First-principles data

Calculations on GaNiZrLi (space group F$\bar{4}$3m, No. 216) with r²SCAN yield a mean Bader charge (Li) of 0.82 e, a mean Bader charge (Zr) of 1.33 e, a mean Bader charge (Ni) of -1.35 e and a mean Bader charge (Ga) of -0.79 e. Calculations on PdMo (space group Pmma, No. 51) with r²SCAN yield a mean Bader charge (Mo) of 0.61 e and a mean Bader charge (Pd) of -0.61 e. Calculations on CoMoAs (space group Pnma, No. 62) with r²SCAN yield a mean Bader charge (Mo) of 0.71 e, a mean Bader charge (Co) of -0.05 e and a mean Bader charge (As) of -0.66 e. With r²SCAN, we obtain for Co4Ni15Ir (space group P4/mmm) a mean Bader charge (Co) of 0.23 e, a mean Bader charge (Ni) of -0.03 e and a mean Bader charge (Ir) of -0.54 e. With r2SCAN+U, we obtain for Mo$_2$Mn$_2$NaO$_{10}$H$_3$ (space group C2/m, No. 12) a mean Bader charge (Na) of 0.91 e, a mean Bader charge (Mn) of 1.60 e, a mean Bader charge (Mo) of 2.74 e, a mean Bader charge (O) of -1.15 e and a mean Bader charge (H) of 0.64 e. With r²SCAN, we obtain for Co$_{10}$HfSc (space group Pmmm, No. 47) a mean Bader charge (Sc) of 1.60 e, a mean Bader charge (Hf) of 1.69 e and a mean Bader charge (Co) of -0.33 e. With r2SCAN+rVV10, we obtain for C2H3AgN3O4Re (space group P-1) a mean Bader charge (Ag) of 0.68 e, a mean Bader charge (Re) of 2.90 e, a mean Bader charge (C) of 1.10 e, a mean Bader charge (O) of -0.95 e, a mean Bader charge (N) of -0.98 e and a mean Bader charge (H) of 0.32 e. With r2SCAN+rVV10, we obtain for TaNaK$_2$Te$_4$ (space group I$\bar{4}$2m, No. 121) a mean Bader charge (K) of 0.80 e, a mean Bader charge (Na) of 0.85 e, a mean Bader charge (Ta) of 1.47 e and a mean Bader charge (Te) of -0.98 e. With r²SCAN, we obtain for Sc$_6$Ge$_2$AsTe$_3$ (space group C2/m, No. 12) a mean Bader charge (Sc) of 1.61 e, a mean Bader charge (Ge) of -1.95 e, a mean Bader charge (As) of -1.81 e and a mean Bader charge (Te) of -1.32 e. With r²SCAN, we obtain for Ca$_3$NF$_3$ (space group Pm$\bar{3}$m, No. 221) a mean Bader charge (Ca) of 1.54 e, a mean Bader charge (N) of -2.03 e and a mean Bader charge (F) of -0.86 e. Calculations on Ga$_2$ZnAu$_2$ (space group P$\bar{3}$m1, No. 164) with r²SCAN yield a mean Bader charge (Au) of -0.89 e, a mean Bader charge (Zn) of 0.55 e and a mean Bader charge (Ga) of 0.62 e. Calculations on Ga$_2$CuAsTe$_2$ (space group I$\bar{4}$m2, No. 119) with r2SCAN+rVV10 yield a mean Bader charge (Cu) of 0.19 e, a mean Bader charge (Ga) of 0.71 e, a mean Bader charge (As) of -0.72 e and a mean Bader charge (Te) of -0.45 e. Calculations on NiNdB$_5$O$_{10}$ (space group P2$_1$/c, No. 14) with r2SCAN+U yield a mean Bader charge (Nd) of 2.32 e, a mean Bader charge (Ni) of 1.40 e, a mean Bader charge (B) of 2.43 e and a mean Bader charge (O) of -1.59 e. Calculations on Ru$_2$TiSc (space group P4/mmm, No. 123) with r²SCAN yield a mean Bader charge (Sc) of 1.48 e, a mean Bader charge (Ti) of 1.39 e and a mean Bader charge (Ru) of -1.44 e. With r2SCAN+rVV10, we obtain for Rb2NaUTe4 (space group P2/m) a mean Bader charge (Rb) of 0.78 e, a mean Bader charge (Na) of 0.85 e, a mean Bader charge (U) of 1.79 e and a mean Bader charge (Te) of -1.05 e. With r²SCAN, we obtain for Ag$_5$CeBa$_2$S$_6$ (space group C2/m, No. 12) a mean Bader charge (Ag) of 0.34 e, a mean Bader charge (Ba) of 1.49 e, a mean Bader charge (Ce) of 1.85 e and a mean Bader charge (S) of -1.09 e.